Within rev-vdW-DF2, the band of the C-C stretch of CH bonded to two C and Hf (the higher in wavenumber of 2 such; 4 modes per cell) at the reacting site after the step O-H* + HfCp2Me2 → O-Hf(C5H5)2Me* + CH4 on α-cristobalite SiO₂(101) surface with 4.9 single silanol groups per nm² (computational cell 1.6 nm² in area) (remark: not checked against measurements; the product may have lower forms) is found to have an I_IR per cell (E ⊥ surface) of 0.9 km/mol.
The band of the bend of OH bonded to two Zn (the lower in wavenumber of 2 such; one mode per cell) at the reacting site after the step O-H* + O-AlCl2* → (O)2AlCl* + HCl (earlier: AlCl3 monomer binds at O-H and loses Cl as HCl) on a-InGaZnO₄ terminated by OH at an areal density of 6.9 nm⁻² (computational cell 1.2 nm² in area) was studied in r²SCAN+rVV10 (remark: not checked against measurements; one small patch, and a learned potential made the glass; other bonds also changed, which the equation doesn't show; the product may have lower forms), where its I_IR per cell (E ⊥ surface) equals 0.4 km/mol.
Within PBEsol, the band of the antisymmetric C-H stretch of CH3 bonded to N (the highest in wavenumber of 3 such; 9 modes per cell) at the reacting site after the step Hf(NMe2)4 → Hf(NMe2)3* + NMe2* on Ru(0001) + 1/4 ML O (hcp hollows, 2×2) (computational cell 1.0 nm² in area) (remark: not checked against measurements; the product may have lower forms) is found to have an I_IR per cell (E ⊥ surface) of 9.3 km/mol.
Within r²SCAN+rVV10, the band of the bend of NH bonded to two Si (the lower in wavenumber of 2 such; one mode per cell) at the reacting site before the step N-HfCl(NH2)2* + NH3 → N-Hf(NH2)3* + HCl (earlier: HfCl4 binds at N-H and loses Cl as HCl, then NH3 replaces the grafted group's Cl with NH2, releasing HCl (twice)) on β-Si3N4(0001) with 6.0 NH2 and 6.0 NH per nm² (1.5 nm² cell) (remark: not checked against measurements; less sure, as it couples to atoms that were held) is found to have an I_IR per cell (E ⊥ surface) of 3.6 km/mol.